{"formula": "β-Si3N4", "case": "C_i center, net spin 0 μB at charge +2 and 1 μB at charge +1", "xc": "HISS", "remark": "this method missed its lab check", "transition level ε(+1/+2) measured from the VBM [eV]": 1.22, "transition level ε(+1/+2) measured down from the CBM [eV]": 5.41}
{"formula": "Mg in place of Zn at the 180° domain wall on (21-30) in wurtzite ZnO", "case": "an IDB* with a kink every 2½ cells, whose step moves those kinks, charge 0, one defect per 89 Å² of wall", "xc": "r2SCAN on r2SCAN+rVV10 geometries", "remark": "not checked against measurements", "activation energy for the domain wall to step through the defect (easier direction) [eV]": 0.495, "harder-direction activation barrier for a domain-wall step across the defect [eV]": 0.496, "overall activation energy for the domain wall to cross the defect, easier direction [eV]": 0.504, "overall migration barrier of the domain wall past the defect in the harder direction [eV]": 0.505, "barrier to domain-wall motion in the defect-free reference, same wall area [eV]": 0.486}
{"formula": "dried non-crystalline SiO2 with strained, surface-exposed Si and free OH at an areal density of 1.4 nm⁻²", "case": "surface O atom (bonded to H and Si; donating an H bond to O; 2.5 Å below the adsorbate-free surface's top heavy atom) beside reacted EtCOOH (split into C3H5O2 (on Si) and H (on O)), coverage 0.69 per nm²", "xc": "r2SCAN on r2SCAN+rVV10 geometries", "remark": "one small patch, and a learned potential made the glass; the surface is metastable, as it has a lower form; other products may be lower", "O Bader charge (ground state) [e]": -1.48, "q_Bader(O) with the core hole (hole charge included) [e]": -0.89}
{"formula": "InAs (F-43m) with S replacing 1.56% of the As atoms (2.8×10²⁰ cm⁻³)", "case": "periodic array of neutral dopants, at the undoped r2SCAN+rVV10 lattice, no spin-orbit coupling", "xc": "LAK on r2SCAN geometries", "remark": "not checked against measurements; the sampled k-points may miss some valleys", "Fermi level relative to the conduction band minimum [eV]": 1.080}
{"formula": "amorphous In-Zn oxide (In:Zn = 2:1)", "case": "Zn atom (bonded to 4 O at 1.93 to 1.98 Å), defect-free, quenched sample 2", "xc": "r2SCAN with semicore states", "remark": "such values missed their lab check; a learned potential made the glass", "⁶⁷Zn NMR quadrupolar coupling parameter C_Q [MHz]": 13.3}
{"formula": "gas-phase reaction [Cu(OiPr)]2 → 2 Cu(OiPr)", "xc": "r2SCAN-D4//PBE0-D3(BJ)", "remark": "not checked against measurements", "enthalpy change of dissociation at 298 K [kJ mol⁻¹]": 243.5}
{"formula": "cubic Ir", "sg": "Fm-3m, No. 225", "case": "substrate-free layer, 1.09 nm thick, parallel to the (110) plane, 8 atomic layers, with 9.5 H atoms/nm² adsorbed in an ordered layer on the top face", "xc": "RPBE on rescaled r2SCAN geometries", "remark": "this method missed its lab check on elements' work functions", "WF (avg. of top and bottom faces) [eV]": 5.06}
{"formula": "monoclinic HfO2", "sg": "P21/c, No. 14", "case": "S_O center, on the O site with 3 Hf neighbours at a mean 2.08 Å, net spin 1 μB at charge +1 and 0 μB at charge 0", "xc": "HSE06 hybrid DFT", "remark": "it has rearranged away from the named sites; one charge is never the lowest (negative U); the host also self-traps holes; such energies were too low in their lab check", "vertical emission energy for recombination of a valence band hole with the defect in charge state 0 [eV]": 0.50, "optical ionization energy (vertical) for hole detrapping from charge +1 [eV]": 2.99}
{"formula": "beryllium- and silicon-codoped wurtzite AlN, with 8.33% and 8.33% of cation sites occupied, respectively", "case": "stress-free, one quasi-random Al40Be4Si4N48 cell, single domain", "xc": "HSE06 hybrid DFT", "remark": "not checked against measurements", "elastic stiffness coefficient c11 (Voigt notation) [GPa]": 410, "elastic stiffness coefficient c12 (Voigt notation) [GPa]": 139, "elastic stiffness coefficient c13 (Voigt notation) [GPa]": 109, "elastic stiffness coefficient c33 (Voigt notation) [GPa]": 374, "elastic stiffness coefficient c44 (Voigt notation) [GPa]": 125}
{"formula": "crystalline germanium (Fd-3m) with 3.4×10²⁰ cm⁻³ of indium impurities occupying 0.781% of the lattice sites", "case": "periodic array of neutral dopants, at the undoped r2SCAN lattice, no spin-orbit coupling, conduction band edge taken at L", "xc": "r2SCAN meta-GGA", "remark": "not checked against measurements", "height of the valence-band maximum (VBM) above the Fermi energy [eV]": 0.208, "distance of the Fermi level below the bottom of the conduction band [eV]": 0.605}
{"formula": "ZrO2 (polar orthorhombic, Pca2_1) co-doped with Gd on 12.5% and Ti on 6.25% of cation sites, with charge-compensating vacancies on 3.12% of the O sublattice", "case": "stress-free, one quasi-random Zr26Gd4Ti2O62 cell, single domain, axis 1 the long one and 3 along the polarization as counted from fluorite", "xc": "DFT (PBEsol)", "remark": "not checked against measurements; the polar phase is strongly distorted", "piezoelectric tensor element e33 [C/m2]": -0.61, "piezoelectric tensor element e31 [C/m2]": -0.42, "piezoelectric tensor element e32 [C/m2]": -0.53, "piezoelectric tensor element e15 [C/m2]": 0.06, "piezoelectric tensor element e24 [C/m2]": 0.81}
{"formula": "rock-salt MgO", "case": "(001) film at +1% biaxial strain, space group I4/mmm, pseudocubic axes a ≤ b", "xc": "DFT-LDA", "remark": "the same calculation in r2SCAN+rVV10 missed its lab check; r2SCAN+rVV10 missed a lab check of how strain shifts anatase's soft mode", "soft phonon frequency for polarization along a [1/cm]": 381, "soft TO mode frequency for E ∥ b [1/cm]": 381, "frequency of the c-polarised soft phonon [1/cm]": 437, "soft-mode fraction of the ionic dielectric constant along a": 1, "relative contribution of the soft mode to the lattice dielectric constant along b": 1, "fraction of the c-axis ionic permittivity due to the soft mode": 1}
{"formula": "neutral Mg atom interacting with a neutral Ge atom in vacuum", "case": "lowest electronic state found, relative to the separate atoms", "xc": "scalar-relativistic CCSD(T)", "remark": "not checked against measurements", "interatomic potential at 0.2 Å [eV]": 7350.6, "interatomic potential at 0.25 Å [eV]": 4651.2, "interatomic potential at 0.3 Å [eV]": 3044.7, "interatomic potential at 0.35 Å [eV]": 2064.4, "interatomic potential at 0.4 Å [eV]": 1441.3, "interatomic potential at 0.45 Å [eV]": 1036.4}
{"formula": "(10-14) surface of NiCl2", "case": "reaction Ni* + Cl* + Htfac(g) → Ni(tfac)* + HCl(g) (tfac = trifluoroacetylacetonate) at a top Ni atom (originally bonded to 5 Cl), 1.44 nm² cell", "xc": "RPBE//r2SCAN+rVV10", "remark": "not checked against measurements", "ΔE of ligand uptake [eV]": 0.89}
{"formula": "neutral N atom interacting with a neutral Na atom in vacuum", "case": "lowest electronic state found, positive if the Na end is positive", "xc": "scalar-relativistic r2SCAN", "dipole at 0.07 Å internuclear separation [D]": -0.48, "dipole at 0.1 Å internuclear separation [D]": -0.79, "dipole at 0.125 Å internuclear separation [D]": -0.99, "dipole at 0.15 Å internuclear separation [D]": -1.15, "dipole at 0.2 Å internuclear separation [D]": -1.30, "dipole at 0.25 Å internuclear separation [D]": -2.11}
{"formula": "gas-phase dissociative ionization e⁻ + Si(O)Me → SiO⁺ + CH3 + 2 e⁻", "xc": "r2SCAN-D4//ωB97X-D3(BJ)", "remark": "not checked against measurements", "thermochemical reaction threshold ΔE(0 K) [eV]": 12.43}
{"formula": "amorphous WO3 with 4.1 OH/nm² (model of the native oxide on W)", "case": "inhibitor layer of pyridine (bound by pyridine + H* → C5H6N*), 1.46 nm² cell", "xc": "rev-vdW-DF2//r2SCAN+rVV10", "remark": "r2SCAN+rVV10 missed its lab check on layers' densities and losses; one patch of a glass that a learned potential made; this layer may not form", "incremental reaction energy per molecule from 0 to 0.7 molecules per nm² [eV]": -1.32}
{"formula": "(001)-(2×1) surface of Si with a Ge surface layer one atom thick, clean away from the reaction site", "case": "reaction PH* → P* + H* (decomposition of an adsorbed fragment; the group's H moves to a surface Ge atom that is two bonds from its site) bridging the two atoms of one dimer (Ge and Ge), 2.36 nm² cell", "xc": "transition-state theory on RPBE//r2SCAN+rVV10", "remark": "r2SCAN+rVV10 missed its lab check on barriers", "log10 of k in 1/s for the activated step at a temperature of 400 °C": 2.8, "log10 of k in 1/s for the activated step at a temperature of 600 °C": 5.1, "log10 of k in 1/s for the activated step at a temperature of 800 °C": 6.6, "log10 of k in 1/s for the activated step at a temperature of 1000 °C": 7.6}
{"formula": "Y in place of Al at the 180° domain wall on (10-10) in wurtzite AlN", "case": "the zigzag inversion boundary IDB*, at +2% biaxial strain across the polar axis, charge 0, one defect per 93 Å² of wall, wall moving held flat", "xc": "PBEsol on r2SCAN+rVV10 geometries", "remark": "not checked against measurements", "activation energy for the domain wall to step through the defect (easier direction) [eV]": 2.296, "harder-direction activation barrier for a domain-wall step across the defect [eV]": 2.492, "overall activation energy for the domain wall to cross the defect, easier direction [eV]": 2.445, "overall migration barrier of the domain wall past the defect in the harder direction [eV]": 2.492, "barrier to domain-wall motion in the defect-free reference, same wall area [eV]": 2.288}
{"formula": "neutral Ne atom interacting with a neutral K atom in vacuum", "case": "lowest electronic state found, positive if the K end is positive", "xc": "scalar-relativistic r2SCAN", "dipole at 0.9 Å internuclear separation [D]": 1.52, "dipole at 1 Å internuclear separation [D]": 0.80, "dipole at 1.1 Å internuclear separation [D]": 0.29, "dipole at 1.2 Å internuclear separation [D]": 0.08, "dipole at 1.3 Å internuclear separation [D]": -0.09, "dipole at 1.4 Å internuclear separation [D]": -0.28}
{"formula": "neutral Ba atom interacting with a neutral Pt atom in vacuum", "case": "lowest electronic state found, classical scattering by the repulsive part of the potential, by centre-of-mass energy", "xc": "scalar-relativistic ωB97M-V", "remark": "not checked against measurements", "diffusion cross section at 100 eV [Å²]": 5.62, "diffusion cross section at 300 eV [Å²]": 3.82, "diffusion cross section at 1000 eV [Å²]": 2.27, "diffusion cross section at 3000 eV [Å²]": 1.28}
{"formula": "amorphous mixed oxide of indium, gallium and zinc in the atomic proportions 1:1:2", "case": "O atom (bonded to 1 In, 2 Ga and 1 Zn; 2.70 Å from the defect) at interstitial H (charge -1; as H on metal; nearest metals Ga at 1.6 Å, Zn at 2.1 Å, Ga at 2.6 Å, Zn at 2.7 Å and Ga at 3.1 Å)", "xc": "r2SCAN meta-GGA", "remark": "not checked against measurements; a learned potential made the glass; usually not the lowest form at this charge; without the cell's charged background, about 0.2 eV higher per unit of positive charge; with the core hole its sign may differ", "initial-state contribution to the O 1s binding energy shift from the average over O atoms in the defect-free film [eV]": 0.49, "change in the atom's initial-state O 1s binding energy on introducing the defect [eV]": -0.10}
{"formula": "gas-phase ion-pair formation e⁻ + CF2=C=CF2 → C3F3⁺ + F⁻ + e⁻", "case": "parent molecule: tetrafluoroallene", "xc": "r2SCAN-D4//ωB97X-D3(BJ)", "remark": "not checked against measurements", "thermochemical reaction threshold ΔE(0 K) [eV]": 9.84}
{"formula": "calcium- and silicon-codoped wurtzite AlN, with 8.33% and 8.33% of cation sites occupied, respectively", "case": "(0001) film at +2% biaxial strain, one quasi-random Al40Ca4Si4N48 cell, uniform polarization reversal through the layered hexagonal structure", "xc": "r2SCAN meta-GGA", "remark": "the same calculation in r2SCAN+rVV10 missed its lab check; real films switch at far lower fields", "intrinsic Ec from the steepest slope of the path (forward) [MV/cm]": 32.9, "intrinsic coercive field from the maximum slope of the switching path, backward [MV/cm]": 33.3}